Crystal & Space group & Functional & Remark & Energy of mixing from KCl and CsCl in the Fm-3m structure [meV/atom] \\
\hline
CsK3Cl4 & Pm-3m & DFT-HSE06 & doubtful: it includes the strain energy of another functional's geometry & 35.03 \\
CsKCl2 & P4/mmm & DFT-PBE & - & 38.36 \\